Computed values

Formula, Theory, ΔEv (film relative to the substrate) [eV], ΔEc (film relative to the substrate) [eV]
gallium(II) sulfide (0001) [P63/mmc]/bismuth selenide (0001) [R-3m] interface, r²SCAN+rVV10 with HSE06 band edges, -0.282, 1.77
"strontium fluoride (110) [Fm-3m]/strontium zirconate (100) [Pm-3m] interface, fit 4", r²SCAN+rVV10 with HSE06 band edges, -3.99, 0.234
potassium zinc fluoride (100) [Pm-3m]/cobalt chromite (100) [Fd-3m] interface, r²SCAN+rVV10 with HSE06 band edges, -2.70, -0.178
"argon(111) [Fm-3m]/zinc pyrovanadate (110) [C2/m] interface, fit 3", r²SCAN+rVV10 with HSE06 band edges, -2.77, 4.19